First-principles data

With LAK with a full core hole on r2SCAN geometries, we obtain for an O atom (neighbours Ga at 1.86 Å (which has 5 O), Ga at 1.88 Å (4 O), In at 2.31 Å (4 O), In at 2.42 Å (6 O); 3.77 Å from the defect) at an O vacancy (charge 0; the missing O was bonded to 3 In and 1 Zn; nearest metals In at 1.7 Å, Zn at 1.7 Å, In at 2.3 Å, In at 2.6 Å and Ga at 3.6 Å) in a-InGaZnO4 (remark: such values missed their lab check; a learned potential made the glass) a shift of the onset of the O K-edge absorption (relative to the same atom without the defect) of -0.05 eV and a shift of the centroid of the O K-edge absorption (relative to the same atom without the defect) of -0.11 eV.